First-principles data

With AM05, we obtain for UCo₅Si₃ in P4/mmm (under biaxial strain of +2.25% in the (001) plane, other dimensions fixed) (remark: doubtful: a control may not isolate what it is meant to, or may not be quite as described) a N(E) within ~0.2 eV of EF of 1.666 states/eV per atom and a maximum local spin moment of 1.396 μB. Calculations on MgIr₂Sn₂ in P4/nmm with WC (remark: doubtful) yield a N(E) within ~0.2 eV of EF of 0.315 states/eV per atom. Calculations on Fe₅PtPdNi in Amm2 (under biaxial strain of +0.5% in the (001) plane) with r2SCAN yield a N(E) within ~0.2 eV of EF of 0.665 states/eV per atom, a DOS spin polarization near EF of -60.87 % and a maximum local spin moment of 3.002 μB. Calculations on Rh₅Pt in P6̄2m (with the lattice vectors of Pd₅Pt) with r2SCAN-L yield a N(E) within ~0.2 eV of EF of 2.101 states/eV per atom.